DFT results

At the DFT-LDA level, RuNi3 (Pm-3m) (remark: doubtful) shows a Fermi velocity averaged over the Fermi surface of 2.543 10⁵ m/s.
According to GGA-PBEsol, Nb2C (P-3m1) (remark: doubtful) has a Fermi velocity averaged over the Fermi surface of 2.847 10⁵ m/s.
At the N12 level, ScPo (P63/mmc) (remark: doubtful) shows a Fermi velocity averaged over the Fermi surface of 2.826 10⁵ m/s.
At the r²SCAN level, WNiCoCu (F-43m) shows a Fermi velocity averaged over the Fermi surface of 3.169 10⁵ m/s and a spin polarisation of the electronic states near the Fermi level of 24.05 %.
At the vdW-DF2 level, BaSrIrMg (R3m) (-1.2% biaxial strain in the (0001) plane) (remark: doubtful) shows a Fermi velocity averaged over the Fermi surface of 3.693 10⁵ m/s.
According to vdW-DF-cx, In2Si (Fm-3m) has a Fermi velocity averaged over the Fermi surface of 9.136 10⁵ m/s.
According to GGA-PBEsol, Ba2IrAu (R3m) (+2.4% biaxial strain in the (0001) plane) has a Fermi velocity averaged over the Fermi surface of 2.223 10⁵ m/s, an energy relative to the unstrained structure of 12.17 meV atom⁻¹ and a mean in-plane normal stress in the tension-positive convention of 2.236 GPa.
At the DFT-LDA level, CaGa2Sb (P4/mmm) (remark: doubtful) shows a Fermi velocity averaged over the Fermi surface of 6.883 10⁵ m/s.